the (101) RhNi2Al3 surface (space group P4/mmm, No. 123) (thickness t = 13.8 Å) was studied in HSE, where its electronic DOS in a window of about ±0.2 eV centered on the Fermi energy equals 0.314 states/eV per atom.
Within r²SCAN, the (110) Y4HfN5 surface (space group I4/m, No. 87) (thickness t = 21.3 Å) is found to have an electronic DOS in a window of about ±0.2 eV centered on the Fermi energy of 0.204 states/eV per atom.
Within LDA, the (110) VCr8 surface (space group I4/mmm, No. 139) (thickness t = 12.0 Å) is found to have an electronic DOS in a window of about ±0.2 eV centered on the Fermi energy of 0.810 states/eV per atom.
Within HSE, the (11-20) TiNbC surface (space group R3m, No. 160) (thickness t = 6.2 Å) is found to have an electronic DOS in a window of about ±0.2 eV centered on the Fermi energy of 0.427 states/eV per atom.
Within HSE, the (110) Y2PtIn surface (space group P4/mmm, No. 123) (thickness t = 10.0 Å) is found to have an electronic DOS in a window of about ±0.2 eV centered on the Fermi energy of 0.448 states/eV per atom.
Within vdW-DF-C09, LaIrAl (space group P-62m, No. 189) is found to have an electronic DOS in a window of about ±0.2 eV centered on the Fermi energy of 0.733 states/eV per atom.
Within r2SCAN+SOC, the (10-11) YAlSi2 surface (space group P-3m1, No. 164) (thickness t = 6.7 Å) is found to have an electronic DOS in a window of about ±0.2 eV centered on the Fermi energy of 0.555 states/eV per atom.
Within LDA, a (110)-oriented film of IrCoAl2 (~10 Å thick) is found to have an electronic DOS in a window of about ±0.2 eV centered on the Fermi energy of 0.473 states/eV per atom and a largest on-site spin moment of 0.001 μ_B.
Within r2SCAN+rVV10, MnNb2S6 (space group C2/m) (remark: not the ground state) is found to have an electronic DOS in a window of about ±0.2 eV centered on the Fermi energy of 0.269 states/eV per atom, a spin polarization P close to the Fermi level of -59.61 % and a largest on-site spin moment of 3.234 μ_B.
the (110) Hf2Ru surface (space group P4/mmm, No. 123) (thickness t = 9.1 Å) was studied in vdW-DF-cx, where its electronic DOS in a window of about ±0.2 eV centered on the Fermi energy equals 0.729 states/eV per atom.
Within r2SCAN+rVV10, the (001) Ti2Fe surface (space group I4/mmm, No. 139) (thickness t = 9.4 Å) (remark: doubtful) is found to have an electronic DOS in a window of about ±0.2 eV centered on the Fermi energy of 0.808 states/eV per atom, a spin polarization P close to the Fermi level of 8.45 % and a largest on-site spin moment of 1.460 μ_B.
The (100) surface of PtB (space group I4/mmm) (5.7 Å film) was studied in HISS+SOC (remark: doubtful), where its electronic DOS in a window of about ±0.2 eV centered on the Fermi energy equals 0.148 states/eV per atom.
the (110) TaV2Ru surface (space group F-43m, No. 216) (thickness t = 4.3 Å) was studied in r2SCAN+SOC (remark: doubtful), where its electronic DOS in a window of about ±0.2 eV centered on the Fermi energy equals 0.976 states/eV per atom.
Within GGA-PBEsol, the (110) Ta2WMn surface (space group P4/mmm, No. 123) (thickness t = 6.6 Å) is found to have an electronic DOS in a window of about ±0.2 eV centered on the Fermi energy of 1.057 states/eV per atom, a spin polarization P close to the Fermi level of -3.71 % and a largest on-site spin moment of 1.314 μ_B.
Within HSE03, the (100) Hf2Ni2Sn surface (space group P4_2/mnm, No. 136) (thickness t = 14.0 Å) is found to have an electronic DOS in a window of about ±0.2 eV centered on the Fermi energy of 0.488 states/eV per atom.
A (110)-oriented film of Pt3Cu (thickness ≈ 10 Å, indexed as {100} in the underlying cubic cell, Ti substituted for the outermost Pt) was studied in r²SCAN, where its electronic DOS in a window of about ±0.2 eV centered on the Fermi energy equals 0.717 states/eV per atom, its spin polarization P close to the Fermi level equals 25.60 % and its largest on-site spin moment equals 1.257 μ_B.
Within OFR2, Hf2GeN (space group P63/mmc) is found to have an electronic DOS in a window of about ±0.2 eV centered on the Fermi energy of 0.352 states/eV per atom.
Within GGA-PBEsol, the (100) NiPS surface (space group P2_1/c, No. 14) (thickness t = 11.0 Å) is found to have an electronic DOS in a window of about ±0.2 eV centered on the Fermi energy of 0.618 states/eV per atom.
A (100)-oriented film of ZrMnPt2 (thickness of about 8 Å, with substitution of the outermost Mn by Co) was studied in r²SCAN (remark: doubtful: the cell isn't fully relaxed), where its electronic DOS in a window of about ±0.2 eV centered on the Fermi energy equals 0.594 states/eV per atom, its spin polarization P close to the Fermi level equals 8.13 % and its largest on-site spin moment equals 4.024 μ_B.
the (11-20) GePbC surface (space group P-3m1, No. 164) (thickness t = 5.8 Å) was studied in r²SCAN (remark: doubtful), where its electronic DOS in a window of about ±0.2 eV centered on the Fermi energy equals 0.340 states/eV per atom.
Within HISS, a (10-10)-oriented film of FePt2 (thickness of about 13 Å, with substitution of the outermost Fe by Ru) is found to have an electronic DOS in a window of about ±0.2 eV centered on the Fermi energy of 0.398 states/eV per atom, a spin polarization P close to the Fermi level of -40.60 % and a largest on-site spin moment of 3.733 μ_B.
the (001) Ti2Au surface (space group I4/mmm, No. 139) (thickness t = 22.3 Å) was studied in vdW-DF-cx, where its electronic DOS in a window of about ±0.2 eV centered on the Fermi energy equals 1.028 states/eV per atom.
The (11-20) surface of V2CGe (space group R3m) (8.8 Å film) was studied in GGA-PBEsol, where its electronic DOS in a window of about ±0.2 eV centered on the Fermi energy equals 0.792 states/eV per atom.
Within r2SCAN+SOC, the (10-10) Ba2Cu6P3 surface (space group P-62m, No. 189) (thickness t = 20.0 Å) (remark: doubtful: the cells may differ in a second way, such as a distortion that only some of them made, so their differences needn't come from the stated change) is found to have an electronic DOS in a window of about ±0.2 eV centered on the Fermi energy of 0.199 states/eV per atom.